DFT results

compound, space group, system, theory, remark, ⁹¹Zr principal hyperfine coupling constant of smallest magnitude [MHz], ⁹¹Zr hyperfine interaction tensor eigenvalue of second-largest magnitude [MHz], A(⁹¹Zr) principal value (largest in magnitude) [MHz]
low quartz (silica), -, "Zr substituting for Si (Zr_Si), charge -1, spin 1/2, about C2 symmetry, nucleus: Zr with 4 O at 2.00 to 2.02 Å, part of the defect and with the most spin", HSE06, "hardly checked against measurements for such a metal; a lower, rearranged state exists; much of the isotropic part may be the PAW potential's error; the isotropic part is numerically unsure by about 3 MHz; the orbital term is left out, and may be large; the isotropic part lacks core polarization", -283, -287, -304
monoclinic ZrO2, P21/c, "vacancy of O next to a vacancy of O, charge -1, spin 1/2, on the O site with 4 Zr at a mean 2.21 Å and the O site with 4 Zr at a mean 2.21 Å, about Ci symmetry, nucleus: Zr with 5 O at 2.06 to 2.26 Å, with the most spin, mean of 2 alike", HSE06, "hardly checked against measurements for such a metal; much of the isotropic part may be the PAW potential's error; the isotropic part is numerically unsure by about 3 MHz; the orbital term is left out, and may be large; the isotropic part lacks core polarization", -3.00, -5.84, 18.7
monoclinic ordered Hf₀.₅Zr₀.₅O₂, "Pc, monoclinic", "Ga substituting for Hf (Ga_Hf), polar orthorhombic phase, Hf and Zr in alternate (001) planes, charge 0, spin 1/2, about C1 symmetry, nucleus: Zr with 7 O at 2.01 to 2.36 Å, 2.36 Å from the atom with the most spin", HSE06, "a lower, rearranged state exists; the isotropic part is numerically unsure by about 3 MHz; the isotropic part lacks core polarization", 5.75, 6.24, 6.73